Computed values

Crystal; Space group; System; lab value; Method; Remark; Result
tetragonal VWGe4 (vanadium tungsten germanide); P4/mmm; (110)-oriented surface, d_slab = 6.9 Å; -; HSE06 hybrid DFT; -; "N(E) within ~0.2 eV of EF 0.360 states/eV per atom; spin polarization near EF 7.99 %; max. atomic spin moment ms 2.603 μ_B"
hexagonal Co-Al compound Co2Al5; P6_3/mmc; Sn(Al) defect (next to 10 Al and 3 Co), substituted fraction x = 1/20; -; DFT (PBEsol); -; N(E) within ~0.4 eV of EF 0.291 states/eV per atom
tetragonal MgAg2SiS4; I-42m; (100)-oriented surface, d_slab = 5.5 Å; -; DFT-LDA; -; EA 3.55 eV
monoclinic Cs2K2OsO4 (cesium potassium osmium oxide); C2/m; -; -; HSE06 hybrid DFT; -; smallest interatomic separation 1.885 Å
monoclinic Y-Rh-Sn compound Y2RhSn; P2_1/m; (010)-oriented surface, d_slab = 3.9 Å; -; TM; -; WF 3.60 eV
orthorhombic ordered Mg0.5Hg0.5S; Pmn2_1; -; -; WC; -; ΔEf -0.98 eV atom⁻¹
Ti2GaN MAX phase; -; Pb(Ti) defect, substituted fraction x = 1/16; -; vdW-DF-cx; doubtful: it includes the strain energy of another functional's geometry; ΔE_sub 5.27 eV
Hf7TiSn4; C2/m; -; -; r2SCAN meta-GGA; -; V/N 20.9 Å³/atom
stannite Cu2HgSiTe4; I-42m; Ti substituting for Hg, 1 in 4; -; HSE06 hybrid DFT; doubtful; calculated widest DOS gap near the Fermi level EF 0.662 eV
orthorhombic Ba2HgS3 (barium mercury sulfide); Pnma; -; -; r2SCAN meta-GGA; -; "cell parameter a 8.980 Å; cell length b 4.374 Å; c 17.40 Å"
tetragonal U-Pt-In compound U2Pt2In; P4/mbm; (100)-oriented surface, d_slab = 7.7 Å; -; r2SCAN meta-GGA; not the ground state; "N(E) within ~0.2 eV of EF 1.153 states/eV per atom; spin polarization near EF 41.25 %; max. atomic spin moment ms 2.684 μ_B"
trigonal Y-Ni-Sn compound YNiSn; P31m; In(Sn) defect, substituted fraction x = 1/9; -; HSE06 hybrid DFT; -; N(E) within ~0.4 eV of EF 0.349 states/eV per atom
monoclinic In2Te5 (diindium pentatelluride); C2/m; nanosheet, number of layers: 1; -; r²SCAN+D3(BJ); -; cleaving energy 0.31 J m-2
BaCa3Se4; P4/mmm; (110) surface, 9.2 Å film; -; EV93; -; valence band maximum below the vacuum level 4.04 eV
monoclinic Ni3GeSi2; P2_1/m; (100)-oriented surface, d_slab = 11.4 Å; -; r²SCAN+rVV10; -; surface energy per unit area 1.88 J m-2
rhombohedral Y3NO3; R-3m; C(N) defect, substituted fraction x = 1/4; -; DFT-LDA; -; "total spin magnetic moment of the cell 0.999 μ_B; max. atomic spin moment ms 0.309 μ_B"
orthorhombic Au-Cu compound Au3Cu; Pmmn; -; Au3Cu (ordered L1_2, Pm-3m): band gap 0 eV (metallic, no gap); r2SCAN meta-GGA; -; calculated bandgap energy 0.00 eV
monoclinic Rb2LaBiS4 (rubidium lanthanum bismuth sulfide); P2/m; neutral Va(S) defect (next to 2 Bi and 1 La), 32-atom supercell, elemental reference states; -; r2SCAN meta-GGA; -; E_f 3.00 eV
tetragonal Cs2CdGeTe4; I-42m; (100)-oriented surface, d_slab = 18.0 Å; -; DFT-LDA; doubtful: it includes the strain energy of another functional's geometry; surface energy per unit area 0.23 J m-2
tetragonal Ba-Cd compound Ba2Cd; I4/mmm; In(Cd) defect, substituted fraction x = 1/9; -; HSE06 hybrid DFT; -; ΔE_sub -0.41 eV
D024 TiPt3; -; Rh(Ti) defect (site 2 of 2), substituted fraction x = 1/12; -; r2SCAN meta-GGA; -; "cell parameter a 5.550 Å; c 9.039 Å; mean dopant-site bond length (CN = 12) 2.809 Å; lattice volume change on a per-atom basis -0.027 %"
orthorhombic ordered Ga0.4Al0.6N; Imm2; Si(Ga) defect, substituted fraction x = 1/10; -; SevenNet-l3i5 (machine-learned potential); -; ΔE_sub -1.18 eV
CoAl5; P-3m1; Ga substituting for Al (site 2 of 3), 1 in 20; -; HSE06 hybrid DFT; -; N(E) within ~0.4 eV of EF 0.362 states/eV per atom
monoclinic PdNi2Se2 (palladium nickel selenide); C2/m; neutral Va(Pd) defect (site 1 of 3), periodic cell with 40 atoms; -; rev-vdW-DF2; -; N(E) within ~0.4 eV of EF 0.814 states/eV per atom
Mg3Hf2TiN6 (magnesium hafnium titanium nitride); -; (100) thin film, around 13 Å in thickness, indices relative to the ordered structure's axes; -; HISS; -; valence band maximum below the vacuum level 4.80 eV
CoNi4Al5; C2/m; (110) surface, 7.6 Å film; -; HSEsol; doubtful: it includes the strain energy of another functional's geometry; surface energy per unit area 2.21 J m-2
tetragonal ScBiSe (scandium bismuth selenide); P4/nmm; -; -; r2SCAN meta-GGA; -; "cell parameter a 3.888 Å; c 10.20 Å; density 7.176 g/cc; average nearest-neighbor distance ⟨dNN⟩ 2.831 Å; smallest interatomic separation 2.701 Å"
monoclinic LiAg3Ru2O6 (lithium silver ruthenium oxide); C2/m; (010)-oriented surface, d_slab = 13.3 Å; -; BEEF-vdW; doubtful: the cells may be in different spin or electronic states, so their differences needn't come from the stated change; magnetic moment 0.19 μ_B/atom
rhombohedral Fe3Te4 (iron telluride); R-3; Cl(Te) defect (3-fold site), substituted fraction x = 1/16; -; r2SCAN meta-GGA; -; ΔE_sub -0.92 eV
monoclinic ordered In1.5Ga0.5Te5; Cm; -; -; PET-OMAD-S+D3(BJ) (machine-learned potential); -; V/N 30.1 Å³/atom
monoclinic Ca-Ag compound Ca5Ag; C2/m; neutral Va(Ca) defect (10-fold site), Ag-rich limit, 36-atom supercell; -; HSE06 hybrid DFT; doubtful: it includes the strain energy of another functional's geometry; E_f 0.87 eV
Ag4AlGa; P321; -; -; r2SCAN meta-GGA; -; "N(E) within ~0.4 eV of EF 0.279 states/eV per atom; mixing enthalpy with respect to P-62m Ag2Al and P-62m Ag2Ga 1.187 meV per atom"